Computed values

crystal, system, theory, remark, BE(In 3d5/2) relative to E_vac of the surface prior to adsorption (single-line experimental calibration) [eV]
bare amorphous InGaZnO4, "surface In atom (bonded to 3 O, and to O of the adsorbate; 4.2 Å below the adsorbate-free surface's top heavy atom) beside adsorbed atomic O, coverage 0.86 per nm²", PBEsol ΔSCF on r²SCAN+rVV10 geometries, "its lab check passed, but had no case like this; one small patch, and a learned potential made the glass; its calibration, in a metal, may not carry over; a bond of the surface opens", 450.32